Simulation summary

LDA gives wurtzite AlN with 16.7% Ca and 16.7% Ti on the cation sublattice ((0001) film, +1% biaxial strain, one Al32Ca8Ti8N48 SQS, single-domain) (remark: not checked against measurements) a piezoelectric stress coefficient e33 of 1.99 C/m2, a piezoelectric stress coefficient e31 of -0.57 C/m2, a piezoelectric stress coefficient e15 of -0.26 C/m2 and a clamped-film piezoelectric coefficient e31,f of -1.70 C/m2.
scalar-relativistic PBE0 gives an isolated pair of neutral Y and Re atoms (lowest electronic state found, head-on collision, by centre-of-mass energy) (remark: not checked against measurements; lacks spin-orbit coupling, which matters here) a classical turning point at 1 eV of 1.822 Å, a classical turning point at 3 eV of 1.738 Å, a classical turning point at 10 eV of 1.587 Å, a classical turning point at 30 eV of 1.399 Å and a classical turning point at 100 eV of 1.163 Å.
ωB97M-V//ωB97X-D3(BJ) predicts that the gas-phase dissociative ionization e⁻ + Ru(EtCp)Et → RuEt⁺ (rearranged) + EtCp + 2 e⁻ (remark: not checked against measurements) has a 0 K thermochemical limit for the reaction of 10.79 eV.
HSE06 on r2SCAN geometries predicts that an O atom (bonded to 2 In and 1 Zn; to 2 In and 2 Zn without the defect; 2.62 Å from the defect) at an O vacancy (charge +2; the missing O was bonded to 3 In and 1 Zn; nearest metals Zn at 1.7 Å, In at 2.2 Å, In at 2.3 Å, Ga at 3.1 Å and Ga at 3.3 Å) in InGaZnO4 with an amorphous structure (remark: such values missed their lab check; a learned potential made the glass; includes a lasting rearrangement of the glass; the sign means little, as η is near 1) has a C_Q(¹⁷O) of 4.54 MHz.